First-principles data

Within HISS, O vacancy in the vicinity of the a-SiO2/a-La2O3 interface (distance from interface 1 into the amorphous SiO2: 1.6 Å) (remark: one site in one model; a metastable level in HSE06; the defect moves or rebonds away from this site; a nearby site is lower; a lower state of another sort isn't counted; the same calculation in HSE06 missed its lab check) is found to have a defect level (+2/+1) above E_V of a-La2O3 of 4.88 eV.